We ran rVV10 on VPt3S8 (space group C2/m) and found that its atomic volume is 19.0 Å³ per atom.
We ran SevenNet-0 (machine-learned potential) on FeCo2B2 (space group P4/mbm) and found that its G_H is 76.63 GPa, its Young's modulus (Voigt–Reuss–Hill average) is 209.9 GPa, its elastic tensor component C11 is 366.8 GPa, its elastic tensor component C12 is 246.6 GPa, its elastic tensor component C13 is 242.8 GPa and its elastic tensor component C33 is 270.0 GPa.